compound	space group	system	method	remark	result
Sn3Se4	C2/m	(001) surface, 12.4 Å film	vdW-DF2	-	D(E) averaged from about 0.2 eV below to about 0.2 eV above E_F 0.242 states/eV per atom
Sc2ZrPd	P4/mmm	(110) surface, 7.0 Å film	r²SCAN	-	D(E) averaged from about 0.2 eV below to about 0.2 eV above E_F 1.190 states/eV per atom
Ag1 Cu1 Sn1(110) surface	#216	10.7 Å film	r²SCAN	doubtful	D(E) averaged from about 0.2 eV below to about 0.2 eV above E_F 0.427 states/eV per atom
Au1 Ir2 Mg3 Y3	#189	-	r²SCAN-L	-	D(E) averaged from about 0.2 eV below to about 0.2 eV above E_F 0.639 states/eV per atom
BaAg2VS4	I222	(010) surface, 10.5 Å film	r²SCAN	-	D(E) averaged from about 0.2 eV below to about 0.2 eV above E_F 0.198 states/eV per atom; DOS spin polarization near E_F 100 %; maximum atom-resolved spin moment 1.676 Bohr magnetons
Au1 La1 Pd2(001) surface	#51	13.7 Å film	GGA-PBEsol	-	D(E) averaged from about 0.2 eV below to about 0.2 eV above E_F 0.430 states/eV per atom
As2 Rb3(110) surface	#15	12.6 Å film	r²SCAN	-	D(E) averaged from about 0.2 eV below to about 0.2 eV above E_F 0.971 states/eV per atom
Au2 Ni1	-	film, in (001) orientation,, about 13 Å thick, with Cu for the outermost Au	HSE06	-	D(E) averaged from about 0.2 eV below to about 0.2 eV above E_F 0.251 states/eV per atom; DOS spin polarization near E_F -0.42 %; maximum atom-resolved spin moment 1.014 Bohr magnetons
Pd3 Se1(100) surface	#82	12.6 Å film	HSE06	doubtful: the cells may differ in a second way, such as a distortion that only some of them made, so their differences needn't come from the stated change	D(E) averaged from about 0.2 eV below to about 0.2 eV above E_F 0.451 states/eV per atom
Nb1 Pt1 S2 Se2	#6	isolated sheet, 3 layers	HSE06+D3(BJ)	-	D(E) averaged from about 0.2 eV below to about 0.2 eV above E_F 0.393 states/eV per atom
TiMoC	I41md	(110) surface, 4.5 Å film	BEEF-vdW	-	D(E) averaged from about 0.2 eV below to about 0.2 eV above E_F 0.727 states/eV per atom
Ti3Mo3Ge2Si	P-62m	(10-10) surface, 6.0 Å film	optPBE-vdW	-	D(E) averaged from about 0.2 eV below to about 0.2 eV above E_F 0.975 states/eV per atom